Task: estimate the PBE+D3(BJ) result for a sheet of HfTe2.
Answer: electronic DOS in a window of about ±0.2 eV centered on the Fermi energy 0.291 states/eV per atom

Task: estimate the r2SCAN+D3(BJ) result for a nanosheet of TiSe₂ (titanium diselenide) (bilayer, parallel stacking, Se over Se).
Answer: electronic DOS in a window of about ±0.2 eV centered on the Fermi energy 0.248 states/eV per atom and adhesion energy between the two layers 0.266 J m⁻²

Q: What does LDA give for a nanosheet of SnSeTe (parallel-stacked bilayer, Te on top of Se)?
A: The electronic DOS in a window of about ±0.2 eV centered on the Fermi energy is 0.425 states/eV per atom.

Task: estimate the LDA result for a sheet of TiSSe (two layers, parallel, S over Ti).
Answer: electronic DOS in a window of about ±0.2 eV centered on the Fermi energy 0.267 states/eV per atom

Task: estimate the r2SCAN result for a nanosheet of NbS₂ (niobium disulfide).
Answer: electronic DOS in a window of about ±0.2 eV centered on the Fermi energy 0.628 states/eV per atom

Q: What does PBE+D3(BJ) give for a sheet of NbSSe (two layers, parallel, Se over a hollow)?
A: The electronic DOS in a window of about ±0.2 eV centered on the Fermi energy is 0.894 states/eV per atom and the adhesion energy between the two layers is 0.567 J m⁻².

Q: What does PBE give for a nanosheet of HfSeTe?
A: The electronic DOS in a window of about ±0.2 eV centered on the Fermi energy is 0.220 states/eV per atom.

Task: estimate the r2SCAN+D3(BJ) result for a sheet of IrO2 (two layers, turned 180°, O over O).
Answer: electronic DOS in a window of about ±0.2 eV centered on the Fermi energy 0.806 states/eV per atom and adhesion energy between the two layers 0.249 J m⁻²